DFT results

AgV4GaC2 in P-6m2 | r2SCAN meta-GGA | E_form: -0.46 eV atom⁻¹
LiBr in P42/mnm | r2SCAN meta-GGA | static εr: 4.5 [observed: LiBr (Fm-3m): static permittivity 13.2 (table mostly at 300 K)]